Calculated properties

HSE06 on r2SCAN geometries gives an O atom (bonded to 1 In, 1 Ga and 1 Zn at 1.82 to 2.20 Å) in low-density a-InGaZnO<sub>4</sub> model with ρ = 4.75 g·cm⁻³ (quenched sample no. 6, free of defects) (remark: such values missed their lab check; a learned potential made the glass) a ¹⁷O quadrupolar coupling constant C_Q of 6.00 MHz.